First-principles data

With HSE, we obtain for a neutral Ga vacancy (site 3 of 3) in Sr2ZnGa4Ge3 (P-4m2) (30-atom cell) an average DOS within approximately ±0.4 eV of the Fermi level of 0.241 states/eV per atom.

With MVS, we obtain for the (0 0 1) surface plane of SnNb2 (I4/mmm) (4.5-Å-thick slab) an average DOS within approximately ±0.2 eV of the Fermi level of 1.130 states/eV per atom.

Calculations on Cd3Pb4Te3Se4 (Cm) with MS-B86bl (remark: doubtful: the gap is so narrow that the bands may be inverted) yield an effective mass of electrons of 0.25 mₑ.

With r2SCAN+SOC, we obtain for the (0 1 0) surface plane of Mo3V2Ta3 (Immm) (9.0-Å-thick slab) a WF of 4.77 eV.

With HSE, we obtain for the (11-20) surface plane of AlCu2Ca (R3m) (4.2-Å-thick slab) an average DOS within approximately ±0.2 eV of the Fermi level of 0.681 states/eV per atom.

Calculations on neutral v_Cu (site 1 of 3) in Cu5Ag (P4/mmm) (simulation box of 54 atoms) with HSE yield an average DOS within approximately ±0.4 eV of the Fermi level of 0.231 states/eV per atom.

With GGA-PBEsol, we obtain for the (1 1 0) surface plane of Al2Co3Si (P4/mmm) (3.9-Å-thick slab) a magnetic moment per atom of 0.12 μB per atom.

Calculations on Ag_Mo in MoTiNb2C4 (I-4m2) (1 out of 4) with HSE (remark: doubtful: it includes the strain energy of another functional's geometry) yield a substitution energy E_sub of 5.24 eV.

With HSE12, we obtain for RbKCs2As6 (Fmm2) an orientationally averaged effective hole mass (harmonic average) of 0.532 mₑ.

With HSE, we obtain for Sc_Y in In3NiRh2Y3 (P31m) (1 out of 9) (remark: doubtful: it includes the strain energy of another functional's geometry) a substitution energy E_sub of 0.23 eV.

With GGA-PBEsol, we obtain for Zn3BeTe2S2 (Cmm2) a Voigt–Reuss–Hill shear modulus of 31.96 GPa, a Young's modulus (Voigt–Reuss–Hill average) of 82.30 GPa, a highest Γ-point phonon frequency of the simulation cell of 471.1 cm-1, a formation energy referenced to the P-43m phases of BeZn3Te4 and BeZn3S4 of 69.50 meV per atom, a Poisson's ratio (Voigt–Reuss–Hill average) of 0.287 and a vL (polycrystal) of 4.646 km s⁻¹.

Calculations on the (1 0 0) surface plane of ordered Ga0.6Al0.4As (I-4m2) (6.0-Å-thick slab) with r²SCAN yield a specific surface energy of 0.83 J m-2.